DFT results

Calculations on neutral H_{i} in RhPd8 in I4/mmm (27-atom supercell, Rh-rich conditions) with vdW-DF-cx (remark: doubtful: it includes the strain energy of another functional's geometry) yield a formation enthalpy of -0.27 eV.